DFT results

Within PET-OMAD-S (machine-learned potential), HfRu₄Si₃ [Im3̄m] is found to have an atomic volume of 13.3 A^3/atom.
Within DFT-PBEsol, TaZn₂ [I4/mmm] is found to have an atomic volume of 14.8 A^3/atom.